We ran DFT-r2SCAN on VFe14Zn (Cmmm) and found that its ΔEf is 0.0 eV atom⁻¹. We ran DFT-r2SCAN on Ca2Ru5B4 (Fmmm) and found that its ΔEf is -0.3 eV atom⁻¹.